Simulation summary

GGA-PBEsol gives Ti diffusion along the coincidence interface of Ir(111) with Ti-terminated TiN(111) (16:13 heterointerface supercell, azimuthal angle 13.9°, misfit strain of 0.8% and 0.8% accommodated in TiN) (remark: the same calculation in r2SCAN missed its lab check; an idealized interface; metastable, as the host can rebuild around the defect) an energy of the pair of substitutional Ti and a vacancy on Ir sites above the most stable state of Ti there of 1.49 eV.